Calculated properties

We ran r2SCAN ΔSCF on r2SCAN+rVV10 geometries on a surface Hf atom (bonded to 6 O, and to Cl of the adsorbate; 1.3 Å below the adsorbate-free surface's top heavy atom) beside reacted GeCl4 (split into Cl3Ge (on O) and Cl (on Hf)) on amorphous HfO₂ bearing 6.7 OH groups per square nanometer (at a coverage of 0.84/nm²) (remark: its lab check passed, but had no case like this; one small patch, and a learned potential made the glass; other products may be lower; less sure for a transition metal in a compound) and found that its hafnium 4f7/2 core-electron binding energy shift (ΔCEBE) from the same level in the substrate is 0.89 eV, its Hf 4f7/2 initial-state shift vs. the substrate line is 0.72 eV and its final-state contribution to the Hf 4f7/2 core-level shift relative to the substrate peak is 0.17 eV.